* trigonal ZrY2N3 in P-3m1, trigonal, (10-10) surface, slab thickness = 5.8 Å: vdW-DF3-opt2 electron work function 3.42 eV
* Mg2InBi in Pmmn, (100) surface, 10.6 Å film: vdW-DF3-opt1 (remark: doubtful: the cells may differ in a second way, such as a distortion that only some of them made, so their differences needn't come from the stated change) electron work function 3.82 eV